Calculated properties

Formula  Space group  Theory  Remark  Result
PdAg4Au4  I4/mmm  r2SCAN  -  avg. Bader vol. (Pd) 16.0 Å^3; avg. Bader vol. (Ag) 15.8 Å^3; avg. Bader vol. (Au) 18.5 Å^3
TaNbAu  P21/m  r2SCAN  metallic, and in good metals electrons carry most of the heat  bulk-to-shear modulus ratio 2.98; speed of longitudinal sound waves 4.37 km/s; transverse sound velocity 2.10 km/s; average sound speed v_avg 2.36 km/s; T_Debye 271 K; minimum lattice thermal conductivity 0.70 W/(m K)
AmMo2Si2C  P4/mmm  r2SCAN  -  distance between the nearest molybdenum and carbon atoms 2.10 angstrom; closest Si–Si contact distance 2.38 angstrom; distance between the nearest americium and carbon atoms 2.70 angstrom
UIrPt4  F-43m  r2SCAN  -  6d orbital population per U atom (occupied states) 3.0; barycentre of the filled part of the U 6d band referenced to the Fermi energy -3.39 eV; 5f orbital population per U atom (occupied states) 2.8; barycentre of the filled part of the U 5f band referenced to the Fermi energy -1.05 eV; 5d orbital population per Ir atom (occupied states) 7.9; barycentre of the filled part of the Ir 5d band referenced to the Fermi energy -1.88 eV
Pd6PtIn  C2/m  r2SCAN  -  reflectance at a wavelength of 450 nm 61 %; reflectance at a wavelength of 550 nm 65 %; reflectance at a wavelength of 633 nm 69 %; reflectance at a wavelength of 650 nm 70 %
Ba2Pt3SnO12  Cm  r2SCAN  -  distance between the nearest platinum and oxygen atoms 1.93 angstrom; distance between the nearest tin and oxygen atoms 2.04 angstrom; distance between the nearest barium and oxygen atoms 2.70 angstrom
LiGeTe2  P-1  r²SCAN+rVV10  -  Bader partial charge averaged over Li sites 0.90 e; Bader partial charge averaged over Ge sites 0.34 e; Bader partial charge averaged over Te sites -0.62 e
Li3Tl2RhO6  C2/m  r2SCAN  -  6s orbital population per Tl atom (occupied states) 0.9; occupied Tl 6s band centre relative to the VBM -5.81 eV; 6p orbital population per Tl atom (occupied states) 0.7; occupied Tl 6p band centre relative to the VBM -4.35 eV; 4d orbital population per Rh atom (occupied states) 7.2; occupied Rh 4d band centre relative to the VBM -2.38 eV
mercury(II) iodide nitrate (Hg(NO3)I)  Pnma  r²SCAN+rVV10  -  magnitude of e²qQ/h at the I site 1133 MHz; highest nuclear quadrupole resonance frequency of iodine 340 MHz
K5PaO5  C2/m  r2SCAN  -  Bader partial charge averaged over K sites 0.80 e; Bader partial charge averaged over Pa sites 2.83 e; Bader partial charge averaged over O sites -1.37 e
Bi2CuIrO6  P21/c  HSE06  -  theoretical electronic band gap 0.62 eV
NaHCl2  R-3m  r2SCAN  -  1s orbital population per H atom (occupied states) 0.5; occupied H 1s band centre relative to the VBM -4.55 eV; 3p orbital population per Cl atom (occupied states) 5.6; occupied Cl 3p band centre relative to the VBM -0.89 eV